Q: What does PBEsol give for L21 CuNi2Sn?
A: The D(E) averaged from about 0.4 eV below to about 0.4 eV above EF is 0.582 states/eV per atom.

Q: What does PBE give for Si8Ti5Zr3 (space group Pmm2) (under 4 GPa pressure)?
A: The D(E) averaged from about 0.4 eV below to about 0.4 eV above EF is 0.574 states/eV per atom.